## underdense amorphous InGaZnO4 of density 5.53 g/cm³, Zn atom (neighbours O at 1.99, 2.01, 2.01 and 2.05 Å; nearest metal Ga at 2.87 Å; 1.87 Å from the defect) at an O vacancy (charge +1; the missing O was bonded to 1 In, 1 Ga and 1 Zn; nearest metals Ga at 1.7 Å, Zn at 1.9 Å, In at 2.3 Å, Ga at 2.8 Å and Ga at 3.3 Å)
LAK on r²SCAN geometries results
remark: not checked against measurements; a learned potential made the glass; the isotropic part lacks core polarization; this form is never the stable one in HSE06
⁶⁷Zn Fermi contact coupling constant: 37.3 MHz
smallest-magnitude ⁶⁷Zn A-tensor principal component: 27.9 MHz
⁶⁷Zn hyperfine coupling Ayy (intermediate-magnitude principal value): 33.9 MHz
largest-magnitude principal component of the zinc-67 hyperfine interaction: 50.1 MHz